WNbCsO6 in Cc
functional: r²SCAN, for one domain at 0 K
absolute c-axis piezoelectric strain coefficient d_33: 39.4 pC/N

wurtzite BeTe
functional: r²SCAN, for one domain at 0 K
absolute c-axis piezoelectric strain coefficient d_33: 3.0 pC/N

AlCa2NaSe4 in Pmn2_1
functional: r²SCAN, for one domain at 0 K
absolute c-axis piezoelectric strain coefficient d_33: 4.2 pC/N

ordered Sc0.1Al0.9N in P3m1
functional: r²SCAN, for one domain at 0 K
absolute c-axis piezoelectric strain coefficient d_33: 3.3 pC/N

ZnLiNaTe2 in P3m1
functional: r²SCAN, for one domain at 0 K
absolute c-axis piezoelectric strain coefficient d_33: 7.1 pC/N

N-phase NbNaO3
functional: r²SCAN, for one domain at 0 K
absolute c-axis piezoelectric strain coefficient d_33: 15.7 pC/N

Zn2SiO4 in Pc
functional: r²SCAN, for one domain at 0 K
absolute c-axis piezoelectric strain coefficient d_33: 7.0 pC/N

10H-SiC in P3m1
functional: r²SCAN, for one domain at 0 K
absolute c-axis piezoelectric strain coefficient d_33: 0.1 pC/N

InBiO3 in R3c
functional: r²SCAN, for one domain at 0 K
absolute c-axis piezoelectric strain coefficient d_33: 11.9 pC/N

FeSmO3 in R3c
functional: r²SCAN+U, for one domain at 0 K
absolute c-axis piezoelectric strain coefficient d_33: 47.0 pC/N

Ba2Zn5O7 in Pmn21
functional: r²SCAN, for one domain at 0 K
absolute c-axis piezoelectric strain coefficient d_33: 79.2 pC/N

LaGaAlN3 in Cc
functional: r²SCAN, for one domain at 0 K
absolute c-axis piezoelectric strain coefficient d_33: 2.0 pC/N